Simulation summary

r²SCAN run on CaSc2Ni2 in P4/mbm finished: spectral extent of optical hyperbolicity = 0.00 eV, mean interband ε″ (800–2500 nm) = 31
r²SCAN run on Sc₈CTe₃Se₃ in R3̄m, #166 finished: spectral extent of optical hyperbolicity = 0.00 eV, mean interband ε″ (800–2500 nm) = 22